## La10Ge3Bi3 [P-62m]
r²SCAN results
quadrupole coupling size (Bi): 188 MHz
highest NQR line (Bi): 31.4 MHz

## Rb$_{3}$K$_{4}$LiI$_{8}$ [R$\bar{3}$m]
r²SCAN+rVV10 results
quadrupole coupling size (Li): 0.0068 MHz
highest NQR line (Li): 0.0034 MHz